DFT-HSE06 predicts that a Ba self-interstitial (Ba_i) in BaMgO2 in #129 (remark: further charges may be stable) has an ε(+/2+) − E_v of 4.09 eV and an E_c − ε(+/2+) of 0.10 eV.
r²SCAN+rVV10 with HSE06 band edges predicts that As substituting for Si (As_Si) in SiSe2 in #122 (remark: further charges may be stable) has an ε(0/+) − E_v of 1.23 eV, an E_c − ε(0/+) of 2.05 eV, an ε(-/0) − E_v of 1.58 eV, an E_c − ε(-/0) of 1.70 eV, an ε(3-/-) − E_v of 3.24 eV and an E_c − ε(3-/-) of 0.03 eV.
DFT-r2SCAN predicts that BaCa(CO3)2(100) surface in #11 (3 O termination above Ca) has a surface energy γ of 0.46 J/m^2.
DFT-r2SCAN predicts that the random-alloy phase of Y0.5Gd0.5NbO4 in #15 has a formation enthalpy of -3.44 eV/atom.
DFT-r2SCAN gives Ba3SrNb2O9(10-10) surface in #176 (2 Ba (out of Ba2Nb2) termination above 2 O, O, O, 2 Nb (out of Ba2Nb2) and 2 O) a surface energy γ of 0.97 J/m^2.
r²SCAN+rVV10 gives the (10-11) surface of BaAgSb in P63/mmc (ending in half a plane of Ba over Ag) an isotropic part of the surface stress tensor (positive for tension) of 0.0 N/m.
DFT-HSE06 gives ZnAs2O4 in #14 a calculated band gap energy E_g of the free-standing monolayer of 5.08 eV.
DFT-HSE06 predicts that Ca substituting for Ga neighboring As substituting for N (Ca_Ga–As_N) in alpha-GaN (remark: As_N–Ca_Ga(+4) can rearrange into a lower defect; As_N–Ca_Ga(+4) may not be converged; As_N–Ca_Ga can rearrange into a lower defect; the host may rearrange around As_N–Ca_Ga(+4); shallow levels aren't counted) has a highest thermodynamically stable charge state of 4 e.
r²SCAN+rVV10 predicts that AlGeTe3 in #36 has a basal spacing of the crystal of 10.72 Å and a shortest interlayer contact distance d_min of 4.03 Å.
DFT-r2SCAN gives HfFeRhGa(110) surface in #216 (HfFeRhGa termination above HfFeRhGa) a local magnetic moment of the topmost Fe atoms of 2.64 μB.
r²SCAN+rVV10 predicts that C10H8CdN2O4S in #113 has a V/N of 10.7 Å³ per atom.
DFT-HSE06 gives Sr3MgPtO6(11-20) surface in #167 (2 Sr termination above 2 O, from the bulk band edges) an electron affinity of -0.50 eV.
DFT-HSE06 predicts that the (100) surface of MgGa2S4 in C2/c (ending in S over half a plane of S, S, Ga, 2 Ga, half a plane of S and 2 S, from the bulk band edges) has an electron affinity of 3.65 eV.
DFT-HSE06 gives N substituting for O neighboring Li substituting for Zn (N_O–Li_Zn) in InGaZnO4 in #10 (ordered mixed crystal) (remark: the host may rearrange around Li_Zn–N_O(+6); Li_Zn–N_O(+6) may not be converged; N_O(+5) may not be converged) an association energy (isolated defects minus complex) for Fermi level at the valence band maximum of 1.23 eV.
r²SCAN+rVV10 with HSE06 band edges predicts that H in an interstitial position (H_i) in zinc-blende InAs in #216 (growth conditions most conducive to defect formation) has a ΔH_f (E_F = E_VBM + E_g/2) of 1.42 eV.
DFT-r2SCAN gives an isolated Co solute atom in ordered TiGe0.75Si0.25 in #11 (remark: it replaces Ge; with a chemical potential of 0.0 eV for the replaced atom) a solution energy E_sol (elemental solute reference) of 0.77 eV.
DFT-r2SCAN predicts that the (211) surface of PdP3 in Im-3 (ending in 2 Pd over P and, on the other side, ending in P over P and P) has a surface energy γ̄ (mean of top and bottom surfaces) of 0.87 J/m^2 and a tensile surface stress averaged over both faces and all in-plane directions of 0.7 N/m.
PBE0 gives Mg on Zr's site next to Mg on Zr's site in monoclinic ZrO2 in P21/c (remark: the host may rearrange around Mg_Zr–Mg_Zr(-1)) an association energy (isolated defects minus complex) for Mg_Zr^{-} + Mg_Zr^{0} ⇌ (Mg_Zr-Mg_Zr)^{-} of 1.22 eV.
r²SCAN+rVV10 with HSE06 band edges predicts that a H vacancy (V_H) in C16H12N2O8 in #2 (Wyckoff position 2i (0.24, 0.62, 0.99), chemical potentials set by the decomposition products) has a ΔH_f (E_F = E_VBM + E_g/2) of 0.98 eV.
DD-RSH-CAM predicts that Ba substituting for Rb (Ba_Rb) in Rb2K2OI2 in #139 (remark: further charges may be stable) has an ε(0/+) − E_v of 3.95 eV and an E_c − ε(0/+) of 0.47 eV.
r²SCAN+rVV10 with HSE06 band edges predicts that a S vacancy (V_S) in ordered GeSe0.25S0.75 in #2 (lattice site 2i, frac. coords [0.3, 0.81, 0.85]) (remark: further charges may be stable) has an ε(0/2+) − E_v of 0.41 eV, an E_c − ε(0/2+) of 1.22 eV, an ε(2-/0) − E_v of 0.84 eV and an E_c − ε(2-/0) of 0.79 eV.
r²SCAN+rVV10 predicts that Cd3TeS2(132) surface in #43 (Cd3TeS2 termination above Cd3TeS2, from the bulk band edges) has an electron affinity of 4.67 eV.
DFT-r2SCAN gives MAX-phase Cr2GaN(10-10) surface (Ga termination above 2 Cr) a local magnetic moment of the topmost Cr atoms of 2.38 μB.
r²SCAN with HSE06 band edges gives Cr substituting for Zn (Cr_Zn) in Zn2Si2AsP3 in #5 a 0–0 transition energy for electron capture starting from charge state +1 of 1.36 eV, a lattice relaxation energy for electron capture by the +1 charge state of 0.12 eV, an average vibrational quantum for electron capture by a centre of charge +1 of 39 meV, a lower limit on the Huang–Rhys factor for electron capture by a center of charge +1 of 3.0, a classical barrier height E_b for radiationless electron capture at defect charge +1 of 3.28 eV and an E_em (radiative e⁻ capture, initial charge +1) of 1.24 eV.